crystal & space group & case & functional & remark & result \\
\hline
InRh$_2$Fe & P4/mmm & uniaxially strained by -4.5% along [100] & r2SCAN & - & lattice constant c 6.270 Å; density 10.58 g/cm³; mean distance to the nearest neighbour 2.641 Å; shortest distance from In to its first shell of neighbours 2.766 Å; longest distance from In to its first shell of neighbours 3.197 Å; mean transverse strain 1.768 % \\
Au$_4$YMg & F$\bar{4}$3m & - & PET-OMat-S (machine-learned potential) & - & bulk modulus 100 GPa \\
HfTa2VC3 & R3m & - & r2SCAN & doubtful & resistivity at 300 K 163.4 μΩ cm \\
Ga5Sb3Te3 & Pmm2 & - & r2SCAN & - & hole mass (harmonic mean over directions) 0.349 m_e \\
PtMo$_2$W & Ama2 & at the lattice parameters of TiMo$_2$Pt & optB88-vdW & - & density of states within about 0.2 eV of the Fermi level 0.912 states/eV per atom \\
Fr$_6$H$_2$BrCl$_3$ & Cm & - & PET-MAD-S 1.6 (machine-learned potential) & - & volume 40.6 Å³ per atom \\
AlCu$_2$La & R$\bar{3}$m & - & r2SCAN & without LO-TO splitting & top optical phonon 320 cm⁻¹ \\
SnHgAgCuSe$_2$Te$_2$ & C2 & - & PET-OMat-S (machine-learned potential) & without LO-TO splitting & top optical phonon 191 cm⁻¹ \\